Simulation summary

r2SCAN run on barium calcium borate fluoride [Cm] finished: mean Ba Bader volume = 24.8 Å^3, mean Ca Bader volume = 11.0 Å^3, mean B Bader volume = 1.8 Å^3, mean O Bader volume = 16.4 Å^3, mean F Bader volume = 15.6 Å^3